Calculated properties

r²SCAN predicts that Ge on Si's site near the interface of SiO2 on Si0.75Ge0.25(001) strained to Si (z = 5.8 Å into a-SiO₂ (z = 0 at interface 1), bonding neighbors: 4 O) (remark: one site in one model; shallow levels aren't counted) has a stable charge from the valence band maximum to the conduction band minimum of Si₀.₇₅Ge₀.₂₅ of 0.00 e.
HSE predicts that B on Si's site with added H near the interface of pseudomorphic Si0.75Ge0.25 on Si(001) (0.7 Å into the Si0.75Ge0.25 from interface 1) (remark: one site in one model; shallow levels aren't counted) has a stable charge from the valence band maximum to the conduction band minimum of Si₀.₇₅Ge₀.₂₅ of 0.00 e.